DFT results

Formula & Space group & Theory & States at Fermi level with spin-orbit coupling [per eV per atom] \\
\hline
Pt6TlSn & P4/mmm, No. 123 & r2SCAN & 0.46 \\